Calculated properties

Within r²SCAN, the tetragonal Sc<sub>4</sub>TiIn<sub>5</sub> (101) surface (space group P4/mmm) (9.3 Å thin film) (remark: doubtful: two programs disagree under PBEsol) is found to have a density of states within about 0.2 eV of the Fermi level of 0.641 states/eV per atom and a largest spin moment on one atom of 0.761 μB.
Within GGA-PBEsol, the (110) surface of YbIr (space group Pm-3m) (9.3 Å film) (remark: doubtful) is found to have a density of states within about 0.2 eV of the Fermi level of 3.938 states/eV per atom.
Within r²SCAN, the tetragonal Sc<sub>2</sub>Cu<sub>2</sub>Sn (100) surface (space group P4/mbm) (7.1 Å thin film) (remark: doubtful) is found to have a density of states within about 0.2 eV of the Fermi level of 0.701 states/eV per atom.
Within mBEEF, rhombohedral MgScS<sub>2</sub> (space group R-3m) is found to have a density of states within about 0.2 eV of the Fermi level of 0.433 states/eV per atom and a mean Fermi velocity of 4.487 10⁵ m/s.